{"compound": "oxygen occupying an arsenic lattice site near the interface of Al₂O₃ on As-terminated In₀.₅Ga₀.₅As(001)", "system": "4.4 Å into the In0.5Ga0.5As from interface 1, the upper As-terminated (001) face of In0.5Ga0.5As against Al2O3, at a site bonded to 2 Ga + 2 In, Fermi level at the VBM of In0.5Ga0.5As, against O2 molecules and grey As", "method": "DFT (r2SCAN)", "remark": "one site in one model; includes a wider rearrangement of the stack; not checked against measurements", "E_f (q = -1) [eV]": -0.20}
{"compound": "clean bixbyite Y₂O₃(111)", "system": "reaction Y* + CH3OH(g) → Y(OCH3)* + H* (on O) at a top Y atom (originally bonded to 5 O), A = 1.94 nm² per surface cell", "method": "HSE06-D3(BJ)//r2SCAN+rVV10", "remark": "not checked against measurements; a state may be metastable", "ΔE of ligand uptake [eV]": -2.21}
{"compound": "amorphous 2:1:1 indium-gallium-zinc oxide", "system": "Ga atom (bonded to 5 O; to 4 O without the defect; 3.76 Å from the defect) at an O vacancy with one H 2.9 Å away (charge -1; as H on metal; the missing O was bonded to 2 In, 1 Ga and 1 Zn; the metals nearest to the vacant site are Ga at 1.6 Å, In at 1.9 Å, Zn at 2.3 Å, In at 2.3 Å and Zn at 3.0 Å)", "method": "DFT (r2SCAN)", "remark": "not checked against measurements; a learned potential made the glass; it may ionize in a larger cell; metals trap two of the electrons, and in HSE06 such forms are almost never as stable as charge +1; without the cell's charged background, about 0.2 eV higher per unit of positive charge; with the core hole its sign may differ", "initial-state Ga 1s core-level binding energy shift relative to the Ga average in the defect-free film [eV]": -0.09, "change in the atom's initial-state Ga 1s binding energy on introducing the defect [eV]": 0.04}
{"compound": "amorphous InGaZnO4 of low density (5.53 g/cm³)", "system": "O atom (bonded to 1 In and 3 Zn; 2.79 Å from the defect) at an O vacancy with one H 4.3 Å away (charge +1; as H on metal; the missing O was bonded to 3 Ga and 1 Zn; the metals nearest to the vacant site are Ga at 2.1 Å, Zn at 2.2 Å, Ga at 2.4 Å, Ga at 2.5 Å and Ga at 3.1 Å)", "method": "DFT (r2SCAN)", "remark": "such values missed their lab check; a learned potential made the glass; the structure isn't a minimum in HSE06", "¹⁷O C_Q [MHz]": -2.09, "η (EFG)": 0.32}
{"compound": "amorphous HfO2 on amorphous InGaZn4O7", "system": "O atom (bonded to 1 H at 1.01 Å, 1 Zn at 1.99 Å and 2 Hf at 2.13 to 2.66 Å; bonded to the added H; 0.4 Å into the amorphous HfO2 from the interface) at a Zn vacancy with added H (charge -1; 1.4 Å into the amorphous InGaZn4O7 from the interface) in a stack", "method": "HSE06 ΔSCF", "remark": "atoms' shifts narrowly missed their lab check; one small model of the interface; includes a wider rearrangement of the stack; the passivant doesn't stay bonded at the defect", "XPS binding-energy shift of O 1s from the same atom's defect-free value [eV]": 1.35}
{"compound": "elementary step NH₃* → NH₂* + H* on Cl-covered Rh(211) with 5.6 preadsorbed Cl atoms per nm²", "system": "lateral cell area: 1.07 nm²", "method": "optB88-vdW//rev-vdW-DF2", "remark": "the same calculation in rev-vdW-DF2 missed its lab check on clean surfaces' barriers; the barrier may be too high, as the path starts above the reactants' lowest state; the layer rearranges into a higher form than its reference, and a lower one may exist", "transition-state energy relative to the adsorbed reactant [eV]": 1.75, "reverse reaction barrier with respect to separately adsorbed products [eV]": 1.06, "difference in gas-referenced transition-state energy between the covered and clean surfaces (covered − clean) [eV]": 0.60}
{"compound": "Mn substituting for Ni at the Σ5 (210)[001] symmetric tilt grain boundary in fluorite NiSi2", "system": "substituting on the most open Ni site, one solute atom per 1.30 nm²", "method": "DFT (r2SCAN)", "remark": "not checked against measurements", "E_seg relative to a substitutional site in bulk NiSi₂ (negative if bound) [eV]": 0.16}
{"compound": "aqueous H2O attack, assisted by H₃PO₄, on the Si-O bond of the Si(CH₂CH₂CF₃)(CH₃)₂-OSiH₃ cluster (silylated oxide or low-k film model)", "system": "3 more waters included explicitly, 1 mol dm⁻³ etchant, proceeds directly with no adduct", "method": "LC-ωPBE-D3(BJ)/SMD//B3LYP-D4", "remark": "this method missed its lab check; the change with temperature is unreliable", "log10(k_Eyring/s⁻¹) per bond at 80 °C with 1 mol/L etchant": -4.3, "log10(k_Eyring/s⁻¹) per bond at 160 °C with 1 mol/L etchant": -3.2}
{"compound": "bare GaAs(110) surface", "system": "C atom (bonded to O and Co; one of 2 alike) of intact adsorbed CoCp(CO)2, surface concentration Γ = 0.74 nm⁻²", "method": "HSE06 ΔSCF on r2SCAN+rVV10 geometries", "remark": "not checked against measurements; less sure, as electrons probably drifted into a level that the hole pulls down", "core-level C 1s binding-energy shift (relative to C bonded to O and Co in gaseous CoCp(CO)2) [eV]": -0.30}
{"compound": "perovskite SrTiO3 with 1 Bi for Sr and 1 Na for Sr in 8 formula units", "system": "lowest arrangement found, stress-free, space group P1", "method": "r2SCAN+rVV10", "remark": "not checked against measurements; functionals give different space groups", "O-projected weight of the valence band edge": 0.98, "normalised weight w_Ti at the conduction band edge": 0.94}
{"compound": "O vacancy close to the o-Hf₀.₅Zr₀.₅O₂(100)/a-SiO₂ heterointerface", "system": "0.3 Å beyond interface 2, inside orthorhombic Hf₀.₅Zr₀.₅O₂", "method": "DFT (r2SCAN)", "remark": "one site in one model; a metastable level in HSE06; the defect moves or rebonds away from this site; the same calculation in HSE06 missed its lab check", "E(+2/+1) − E_v, orthorhombic Hf₀.₅Zr₀.₅O₂ [eV]": 3.66, "E(+1/0) − E_v, orthorhombic Hf₀.₅Zr₀.₅O₂ [eV]": 2.43}
{"compound": "amorphous In-Ga oxide (In:Ga = 3:1)", "system": "Ga atom (bonded to 4 O; 2.26 Å from the defect) at an O vacancy (charge +2; the missing O was bonded to 2 In and 1 Ga; nearest metals Ga at 2.3 Å, In at 2.5 Å, In at 2.5 Å, Ga at 2.6 Å and In at 2.9 Å)", "method": "HSE06 on r2SCAN geometries", "remark": "such values missed their lab check; a learned potential made the glass", "nuclear quadrupole coupling constant C_Q of ⁷¹Ga [MHz]": 17.9}
{"compound": "bromine-modified β-Si₃N₄(101̄0), obtained from the clean surface by replacing 0.8 N/nm² with 3 Br apiece", "system": "A = 1.32 nm² per surface cell", "method": "r2SCAN+rVV10", "remark": "a rebuilt layer, which a real surface needn't reach; from a provisional projection", "initial mean ICOHP of intact Si–N backbonds, surface Si later bonded to 1 added Br [eV]": -8.78, "mean ICOHP of the intact Si–N back bonds after modification, for surface Si bonded to 1 added Br [eV]": -7.94}
{"compound": "Cl interstitial in an amorphous In-Ga mixed oxide (In:Ga = 1:2 by moles of metal)", "system": "for E_F at the CB minimum and ½Cl₂ as the reservoir, at the position where Cl settles at charge -1 as chloride, with bond distances to In of 2.56, 2.56 and 2.73 Å", "method": "HISS", "remark": "a learned potential made the glass; not checked against measurements; one site in one model; includes a lasting rearrangement of the glass", "E_f (q = -1) [eV]": -1.00}
{"compound": "silicon-rich hydrogenated amorphous silicon nitride (SiN:H) with 13% H (modelled as Si52N56H16)", "system": "reaction Si-H + H2 → Si-H + H2 of one molecule with one Si-H bond, at one 1.48 Å bond picked for a low product, with the attacked Si bonded to 2 H and 2 N, and the leaving H to 1 Si", "method": "r2SCAN+rVV10", "remark": "the glass is a bond-switching model; other bonds change too", "transition-state ΔZPE with respect to the free molecule and the bare glass [eV]": 0.09}
{"compound": "TiN(111), with a full layer of O in the places of the next N, and H on one O in three", "system": "Al atom (in C2H6Al; bonded to 2 C, and to 2 O of the surface) of the adsorbed product of the step O-H* + AlMe3 → O-AlMe2* + CH4, coverage 1.08 per nm²", "method": "r2SCAN+rVV10", "remark": "an idealized termination; the product may have lower forms", "shortest Al–C bond length [Å]": 1.95, "distance from Al to its farthest bonded C neighbor [Å]": 1.99, "d(Al–O_surf) [Å]": 1.91, "vertical position with respect to the top non-H surface atom prior to adsorption [Å]": 1.4}
{"compound": "amorphous In-Ga oxide (In:Ga = 2:1)", "system": "O atom (neighbours Ga at 1.84 Å (which has 4 O), In at 2.10 Å (5 O), In at 2.11 Å (5 O)), defect-free, quenched sample 8", "method": "HSE06 ΔSCF on r2SCAN geometries", "remark": "not checked against measurements; a learned potential made the glass", "XPS chemical shift ΔE_b of the O 1s level relative to its mean in the defect-free film [eV]": 0.06}
{"compound": "gas-phase abstraction reaction of Ta(CH₃)₃Cl₂ with NH₂ to give Ta(CH₂)(CH₃)₂Cl₂ and NH₃", "method": "transition-state theory with Eckart tunneling on ωB97M-V//ωB97X-D3(BJ)", "remark": "not checked against measurements", "log10 of the high-pressure-limit rate constant (cm³ molecule⁻¹ s⁻¹) at 100 °C": -16.6, "log10 of the high-pressure-limit rate constant (cm³ molecule⁻¹ s⁻¹) at 200 °C": -15.9, "log10 of the high-pressure-limit rate constant (cm³ molecule⁻¹ s⁻¹) at 300 °C": -15.4, "log10 of the high-pressure-limit rate constant (cm³ molecule⁻¹ s⁻¹) at 400 °C": -15.0}
{"compound": "amorphous In-Zn oxide (In:Zn = 1:2)", "system": "O atom (bonded to 2 In and 1 Zn at 1.89 to 2.09 Å), defect-free, quenched sample 5", "method": "DFT (r2SCAN)", "remark": "such values missed their lab check; a learned potential made the glass", "¹⁷O C_Q [MHz]": 4.61, "η (EFG)": 0.19}
{"compound": "AlSb", "space_group": "F-43m", "system": "in shear on (111) along [11-2], other stresses relaxed", "method": "DFT-PBEsol", "remark": "the same calculation in r2SCAN missed its lab check", "ideal shear strength τ_max (first peak of true stress vs. strain) [GPa]": 3.22}
{"compound": "amorphous Ga-Zn oxide (Ga:Zn = 1:2)", "system": "Zn atom (bonded to 4 O; 2.47 Å from the defect) at interstitial H (charge +1; as a hydroxyl; nearest metals Zn at 2.4 Å, Zn at 2.5 Å, Zn at 2.6 Å, Zn at 3.2 Å and Zn at 3.2 Å)", "method": "LAK on r2SCAN geometries", "remark": "such values missed their lab check; a learned potential made the glass", "⁶⁷Zn quadrupolar coupling constant C_Q [MHz]": -11.1}
{"compound": "AbBcA BaCcB → AbBcA CbAaC slide of an α-In₂Se₃-type In₂Te₃ bilayer, upper layer fourfold side up, lower fourfold side down", "system": "stacking listed bottom to top, anions in uppercase", "method": "r2SCAN+rVV10", "remark": "not checked against measurements; a layer's own planes slip at some shifts, so it may keep its form only by symmetry", "lattice constant (fixed at the monolayer value) [Å]": 4.324, "change in the electrostatic potential step (top vacuum minus bottom vacuum) [mV]": -101.0, "2D ferroelectric polarization (half the magnitude of the out-of-plane dipole change per area on switching) [pC/m]": 0.447, "E_b [meV/Å^2]": 16.63, "maximum interlayer shear stress [MPa]": 343}
{"compound": "tellurium-doped diamond (Fd-3m, 0.781% of C sites substituted, 1.4×10²¹ cm⁻³)", "system": "non-SOC calculation, ordered array of charge-neutral dopants, undoped r2SCAN cell parameters, dopant point group 3m", "method": "DFT (r2SCAN)", "remark": "not checked against measurements; another form is close in energy, and other methods may prefer it", "calculated mean energy of the in-gap impurity band above the valence band maximum [eV]": 3.66, "calculated offset from the valence band maximum to the bottom of the in-gap dopant band [eV]": 3.37, "calculated upper edge of the in-gap impurity band relative to the VBM [eV]": 3.84, "electron filling of the in-gap dopant band [%]": 100, "Te-projected weight of the in-gap impurity band [%]": 35, "combined contribution of the sites adjacent to the Te dopant to the in-gap defect band [%]": 31}
{"compound": "vapor-phase ligand metathesis of WH₃Cl₂ with SiH₄ giving WH₄Cl and SiH₃Cl", "method": "ωB97X-D3(BJ)", "d(W–H) of the new bond in the first product [Å]": 1.70, "first-product Mayer bond order for the newly created W–H bond": 0.98, "charge on W in the first product from Hirshfeld population analysis [e]": 0.42, "interatomic distance R(Si-Cl) of the newly created bond in the second product [Å]": 2.05, "MBO of the newly formed Si–Cl bond in product 2": 1.13, "Hirshfeld (stockholder) charge on the second product's Si atom [e]": 0.34}